First-principles data

NiAs-type PtSb (space group P63/mmc) by RPBE → electronic DOS in a window of about ±0.2 eV centered on the Fermi energy 0.486 states/eV per atom